First-principles data

formula, space group, theory, computed onset above band gap [eV], onset of direct absorption at 10 per μm [eV], direct absorption at 589 nm [per μm], efficiency of an ideal solar cell 0.5 μm thick by direct absorption [%]
Ca2Bi, #139, r2SCAN+rVV10 shifted to the HSE06 gap, 0.25, 1.73, 23, 11.2
Cu2InGaSe4, #82, r2SCAN shifted to the HSE06 gap, 0.03, 2.29, 8.2, 31.5
NbS2ICl, P-1, r2SCAN+rVV10 shifted to the HSE06 gap, 0.31, 3.36, 0.00, 9.2
CrSn3Br2Cl6, #12, r2SCAN+U+rVV10 shifted to the HSE06 gap, 0.14, 3.91, 0.00, 9.2
FrCmSe4, #125, r2SCAN+rVV10 shifted to the HSE06 gap, 0.83, 2.62, 0.052, 10.5
CaAg2NpS4, #119, r2SCAN shifted to the HSE06 gap, 0.01, 0.98, 12, 19.1
AgBiGe2S6, #15, r2SCAN shifted to the HSE06 gap, 0.25, 2.55, 0.42, 17.7
Li2CuCo2O6, #12, r2SCAN+U shifted to the HSE06 gap, 0.14, 1.72, 37, 29.4
Na3Ba3As2P, #189, r2SCAN+rVV10 shifted to the HSE06 gap, 0.20, 2.24, 6.6, 26.7
Rb3Bi5Cu2S10, #58, r2SCAN shifted to the HSE06 gap with spin–orbit coupling, 0.04, 2.18, 5.1, 30.4
BeSc6Br10, #2, r2SCAN+rVV10 shifted to the HSE06 gap, 0.13, 0.62, 21, 12.9
Ag2RuF6, C2/m, r2SCAN shifted to the HSE06 gap, 0.10, 3.42, 0.00, 6.4